Computed values

1. tetragonal La2RuCu3Ga4 (P-4m2, tetragonal): r2SCAN NN Cu–Ga separation 2.48 Å, NN Ru–Ga separation 2.48 Å, NN La–Cu separation 3.23 Å